At the PET-OMat-S (machine-learned potential) level, Ta2W4Mo (Cm) shows a Hill-averaged shear modulus G_H of 98.18 GPa, a Young's modulus (Voigt–Reuss–Hill average) of 261.4 GPa, a Poisson's ratio ν_H in the Hill approximation of 0.331, a longitudinal sound speed in the polycrystalline material of 4.776 km s⁻¹, a transverse acoustic velocity v_T in polycrystalline form of 2.400 km s⁻¹ and a θ_D^el of 314.1 K.
At the r2SCAN level, an intermetallic W₅Mo₇(100) slab (C2/m) (13.3-Å-thick slab) shows a surface energy of 3.25 J/m2.
At the PBEsol level, ZnCd₃STeSe₂ (Amm2) shows a ΔH_f of -0.48 eV atom⁻¹.
At the PET-OMat-S+D3(BJ) (machine-learned potential) level, ZnAgPS₄ (I4̄) shows a ΔH_f of -0.44 eV atom⁻¹.